{"compound": "BaY4Si3O13", "space_group": "P63", "method": "r2SCAN", "energy separation to the next conduction band at the CBM [eV]": 0.33, "closest approach in energy of the top valence band to the next lower band around the VBM [eV]": 0.19, "hole effective mass in the lightest direction [m_0]": 2.12, "absolute VBM offset between spin channels [eV]": 0.00, "energy separation to the next band at the valence band maximum [eV]": 0.40}
{"compound": "ScAlO3 (scandium aluminum oxide)", "space_group": "P6_3/mmc, no. 194", "method": "r2SCAN", "energy separation to the next conduction band at the CBM [eV]": 0.35, "closest approach in energy of the top valence band to the next lower band around the VBM [eV]": 0.42, "hole effective mass in the lightest direction [m_0]": 1.02, "maximum eigenvalue of the hole effective-mass tensor [m_0]": 1.33, "absolute VBM offset between spin channels [eV]": 0.00, "energy separation to the next band at the valence band maximum [eV]": 0.72}
{"compound": "Ca3PbS4 (calcium lead sulfide)", "space_group": "I4/mmm, no. 139", "method": "r2SCAN+rVV10", "energy separation to the next conduction band at the CBM [eV]": 1.74, "closest approach in energy of the top valence band to the next lower band around the VBM [eV]": 1.64, "hole effective mass in the lightest direction [m_0]": 0.14, "absolute VBM offset between spin channels [eV]": 0.00, "energy separation to the next band at the valence band maximum [eV]": 1.73, "averaged effective mass of the heavier carrier type (electron or hole) [m_0]": 0.38}
{"compound": "Mg4TiN4", "space_group": "P-1", "method": "r2SCAN", "energy separation to the next conduction band at the CBM [eV]": 0.85, "closest approach in energy of the top valence band to the next lower band around the VBM [eV]": 0.09, "hole effective mass in the lightest direction [m_0]": 1.72, "maximum eigenvalue of the hole effective-mass tensor [m_0]": 11.27, "absolute VBM offset between spin channels [eV]": 0.00, "energy separation to the next band at the valence band maximum [eV]": 0.22}